Simulation summary

With DFT (PBEsol), we obtain for a CuBSSe(010) slab (Cc) (thickness t = 10.8 Å) a surface energy of 0.41 J/m². Calculations on a Sc2ZrGa2(100) slab (P4/mbm) (thickness t = 11.4 Å) with DFT (PBEsol) yield a surface energy of 1.75 J/m². With r2SCAN meta-GGA, we obtain for a MnPd4Al5(101) slab (P4/mmm) (thickness t = 11.8 Å) (remark: doubtful) a surface energy of 1.85 J/m². Calculations on a Rb2O(11-20) slab (R-3m) (thickness t = 4.2 Å) with DFT (PBEsol) (remark: doubtful: the cells may differ in a second way, such as a distortion that only some of them made, so their differences needn't come from the stated change) yield a surface energy of 0.14 J/m². Calculations on an ordered AlAs0.6Sb0.4(010) slab (Imm2) (thickness t = 10.4 Å) with optPBE-vdW (remark: doubtful: it includes the strain energy of another functional's geometry) yield a surface energy of 0.67 J/m². With r2SCAN meta-GGA, we obtain for a PdIn2(100) slab (I4/mcm) (thickness t = 13.1 Å) a surface energy of 0.88 J/m². With r2SCAN+D3(BJ)-ATM, we obtain for a Ru(10-11) slab (thickness t = 10.2 Å) a surface energy of 3.44 J/m². With MACE-MPA-0 (machine-learned potential), we obtain for the (110) surface of RuCo2Al3 (P4/mmm) (4.1 Å film) a surface energy of 2.12 J/m². With DFT (PBEsol), we obtain for a MnPt6Zn5(010) slab (Cmmm) (thickness t = 12.0 Å) (remark: not the ground state) a surface energy of 1.86 J/m². Calculations on a Mo2N(100) slab (Pmmn) (thickness t = 4.3 Å) with DFT (PBEsol) yield a surface energy of 2.93 J/m². With MS2, we obtain for a SbTeSe(100) slab (C2/m) (thickness t = 12.5 Å) (remark: doubtful: it includes the strain energy of another functional's geometry) a surface energy of 0.21 J/m². With r2SCAN meta-GGA, we obtain for a Ba8Mg(101) slab (I4/mmm) (thickness t = 9.0 Å) a surface energy of 0.37 J/m². Calculations on the (100) surface of MnFeS3 (P21/m) (11.1 Å film) with DFT (PBEsol) yield a surface energy of 0.57 J/m². With PET-MAD-S 1.6 (machine-learned potential), we obtain for a LaCu2P2(100) slab (P4/nmm) (thickness t = 8.4 Å) a surface energy of 0.84 J/m². Calculations on the (100) surface of AcZn2VN4 (I-42m) (13.4 Å film) with SevenNet-0 (machine-learned potential) yield a surface energy of 0.94 J/m². With DFT (PBEsol), we obtain for a Hf4Fe(100) slab (I4/m) (thickness t = 3.8 Å) a surface energy of 2.18 J/m². Calculations on a SrRh2Ga2(100) slab (I4/mmm) (thickness t = 4.3 Å) with DFT (PBEsol) yield a surface energy of 1.42 J/m². Calculations on a Ta5Ru(010) slab (Cmmm) (thickness t = 6.8 Å) with DFT-LDA (remark: doubtful: it includes the strain energy of another functional's geometry) yield a surface energy of 3.30 J/m². Calculations on a HfRhNiSn(110) slab (F-43m) (thickness t = 9.0 Å) with r2SCAN meta-GGA yield a surface energy of 1.47 J/m². With r2SCAN meta-GGA, we obtain for the (010) surface of SrHOI (Pnma) (10.5 Å film) a surface energy of 0.49 J/m². Calculations on a VSn(101) slab (I4/mmm) (thickness t = 12.4 Å) with PET-OMat-S (machine-learned potential) yield a surface energy of 1.32 J/m². With SevenNet-l3i5 (machine-learned potential), we obtain for an YRh2B2C(100) slab (I4/mmm) (thickness t = 9.4 Å) a surface energy of 1.66 J/m². With HSE03+SOC, we obtain for the (11-20) surface of hcp Sn (P63/mmc) (10.1 Å film) (remark: doubtful: it includes the strain energy of another functional's geometry) a surface energy of 0.41 J/m². Experiment gives Sn (I41/amd) a mean surface energy of 0.673 J/m² (at melting point, in vacuum, zero creep). Calculations on a Nb2WTiC4(11-20) slab (R3m) (thickness t = 4.6 Å) with DFT (PBEsol) yield a surface energy of 3.44 J/m². Calculations on a Sr2Pt2Sn(010) slab (C2/c) (thickness t = 8.9 Å) with rev-vdW-DF2 (remark: doubtful: it includes the strain energy of another functional's geometry) yield a surface energy of 1.10 J/m². Calculations on a RuCoCu2Al6(11-20) slab (P3m1) (thickness t = 4.1 Å) with DFT (PBEsol) yield a surface energy of 1.73 J/m². Calculations on the (11-20) surface of ScMoO2 (R-3m) (4.5 Å film) with vdW-DF-cx (remark: doubtful: it includes the strain energy of another functional's geometry) yield a surface energy of 1.17 J/m². With r2SCAN+SOC, we obtain for the (101) surface of Ti2Ru3Ga (P4/mmm) (11.5 Å film) (remark: doubtful: it includes the strain energy of another functional's geometry) a surface energy of 2.90 J/m². With DFT-LDA, we obtain for a Ti4Al3(0001) slab (P6_3/m) (thickness t = 11.2 Å) (remark: doubtful: it includes the strain energy of another functional's geometry) a surface energy of 2.00 J/m². With MACE-MPA-0+D3(BJ) (machine-learned potential), we obtain for an YScO3(10-11) slab (R-3) (thickness t = 13.6 Å) a surface energy of 1.97 J/m². Calculations on an YZr2N3(001) slab (I4/mmm) (thickness t = 20.9 Å) with DFT-LDA (remark: doubtful: it includes the strain energy of another functional's geometry) yield a surface energy of 1.91 J/m². Calculations on a MgCu4P2(001) slab (P4_2/mnm) (thickness t = 9.3 Å) with vdW-DF-C09 (remark: doubtful: it includes the strain energy of another functional's geometry) yield a surface energy of 1.38 J/m².